Calculated properties

LiY3 in P63/mmc by r2SCAN-L (remark: doubtful: it includes the strain energy of another functional's geometry) -> alloy formation energy referenced to the P63/mmc phases of lithium and yttrium 194.5 meV/atom
LiY intermetallic in Cmmm by r2SCAN-L (remark: doubtful: it includes the strain energy of another functional's geometry) -> alloy formation energy referenced to the P63/mmc phases of lithium and yttrium 119.1 meV/atom